PBEsol (partly with r2SCAN force constants) + T-matrix and Boltzmann transport gives a Rh substitutional on Ga in wurtzite GaN in P63mc (charge +2, no free-carrier scattering, averaged over directions) (remark: the same calculation in r2SCAN missed its lab check on dopants that give free carriers; the defect's scattering is probably a little low; from a small supercell, whose images affect the defect strongly) a κ_lat(300 K) at a defect concentration of 1×10¹⁷ cm⁻³ of 224 W/(m·K), a κ_lat(300 K) at a defect concentration of 1×10¹⁸ cm⁻³ of 221 W/(m·K), a lattice thermal conductivity κl (300 K, 1e19 defects/cm³) of 197 W/(m·K), a lattice contribution to the thermal conductivity at 300 K with 1 × 10²⁰ defects per cm³ of 122 W/(m·K) and a κL at 300 K with 1 × 10²¹ defects/cm³ of 55.6 W/(m·K).
LAK on r2SCAN geometries predicts that an O atom (bonded to 1 In and 2 Ga; 2.96 Å from the defect) at interstitial H (charge -1; as H on metal; nearest metals Ga at 1.7 Å, In at 2.0 Å, Ga at 2.7 Å, In at 3.3 Å and In at 3.3 Å) in amorphous In-Ga oxide (In:Ga = 1:1) (remark: such values missed their lab check; a learned potential made the glass; usually not the lowest form at this charge) has an electric quadrupole coupling constant C_Q of the O-17 nucleus of 4.94 MHz.
rev-vdW-DF2 on r2SCAN+rVV10 geometries gives one Mo atom on free-standing monolayer h-BN with a four-atom hole (one B and its three neighbours) (remark: the same calculation in r2SCAN+rVV10 missed its lab check) a binding energy at the most stable site, relative to the free atom (positive = bound) of 3.05 eV and an energy change from an adatom on the pristine sheet to the most stable site of -2.80 eV.
r2SCAN+rVV10//rev-vdW-DF2 gives the elementary step CH3CHOH* + * → CH3CHO* + H* on Ru(0001) (remark: not checked against measurements) a reaction energy with each species adsorbed separately of -0.54 eV.